{"formula": "single Ti atom adsorbed on suspended single-layer black phosphorus", "xc": "HSE06", "remark": "the same atoms are lower as another defect; such sites, shapes and spins missed their lab check", "vertical distance of Ti above the outermost atomic plane, charge 0 [Å]": 1.58, "Ti Bader charge, charge state 0 [e]": 1.08, "nearest-neighbor Ti–P distance in charge state -1 [Å]": 2.39, "vertical distance of Ti above the outermost atomic plane, charge -1 [Å]": 1.22, "Ti Bader charge, charge state -1 [e]": 1.17}